Calculated properties

r²SCAN predicts that Ni₅Ir₂Ga [Fmmm, #69] has an interband ε2 (0.5 eV) of 108, an interband ε2 (0.75 eV) of 85, an interband ε2 (1 eV) of 62, an interband ε2 (1.25 eV) of 46, an interband ε2 (1.5 eV) of 37 and an interband ε2 (2 eV) of 26.

r²SCAN predicts that Zr2Nb3W [R-3m] has an interband ε2 (0.5 eV) of 85, an interband ε2 (0.75 eV) of 51, an interband ε2 (1 eV) of 36, an interband ε2 (1.25 eV) of 33, an interband ε2 (1.5 eV) of 30 and an interband ε2 (2 eV) of 34.

r²SCAN predicts that Ca₃La₃Ni₄ [Amm2, #38] has an interband ε2 (3 eV) of 11 and an interband ε2 (5 eV) of 3.4.

r²SCAN gives LaMg5 [P6/mmm] an interband ε2 (3 eV) of 10 and an interband ε2 (5 eV) of 2.1.

r²SCAN predicts that BaAu₄Al₈Ge [P4mm, #99] has an interband ε2 (3 eV) of 16 and an interband ε2 (5 eV) of 7.1.

r²SCAN predicts that MnPt₆Sn [P4/mmm, #123] has an interband ε2 (3 eV) of 16 and an interband ε2 (5 eV) of 6.5.

r²SCAN predicts that TiTaGaC [P6₃mc, #186] has an interband ε2 (0.5 eV) of 26, an interband ε2 (0.75 eV) of 30, an interband ε2 (1 eV) of 28, an interband ε2 (1.25 eV) of 28, an interband ε2 (1.5 eV) of 21 and an interband ε2 (2 eV) of 18.

r²SCAN predicts that R-phase titanium nickelide [P3̄, #147] has an interband ε2 (0.5 eV) of 106, an interband ε2 (0.75 eV) of 71, an interband ε2 (1 eV) of 46, an interband ε2 (1.25 eV) of 30, an interband ε2 (1.5 eV) of 19 and an interband ε2 (2 eV) of 15.

r²SCAN gives Ba₂PdGe₃ [Fmmm, #69] an interband ε2 (3 eV) of 11 and an interband ε2 (5 eV) of 6.9.

r²SCAN predicts that Cs₂KPa₂O₇ [I4/mmm, #139] has an interband ε2 (0.5 eV) of 10, an interband ε2 (0.75 eV) of 7.2, an interband ε2 (1 eV) of 2.1, an interband ε2 (1.25 eV) of 0.87, an interband ε2 (1.5 eV) of 1.1 and an interband ε2 (2 eV) of 0.89.

r²SCAN predicts that Sc₄MgRhCu₂ [R3̄m, #166] has an interband ε2 (0.5 eV) of 70, an interband ε2 (0.75 eV) of 41, an interband ε2 (1 eV) of 18, an interband ε2 (1.25 eV) of 16, an interband ε2 (1.5 eV) of 14 and an interband ε2 (2 eV) of 13.

r²SCAN predicts that BaCu₂Si₃ [Cmcm, #63] has an interband ε2 (3 eV) of 15 and an interband ε2 (5 eV) of 7.0.

r²SCAN predicts that Nb12Ge3As [Pmmm] has an interband ε2 (3 eV) of 21 and an interband ε2 (5 eV) of 11.

r²SCAN+rVV10 gives tantalum(IV) selenide [P6₃mc, #186] an interband ε2 (3 eV) of 3.2 and an interband ε2 (5 eV) of 9.7.

r²SCAN predicts that YNiBN [P4/nmm] has an interband ε2 (0.5 eV) of 24, an interband ε2 (0.75 eV) of 12, an interband ε2 (1 eV) of 17, an interband ε2 (1.25 eV) of 11, an interband ε2 (1.5 eV) of 7.3 and an interband ε2 (2 eV) of 6.0.

r²SCAN predicts that HfNb₅C₆ [C2/m, #12] has an interband ε2 (3 eV) of 8.6 and an interband ε2 (5 eV) of 13.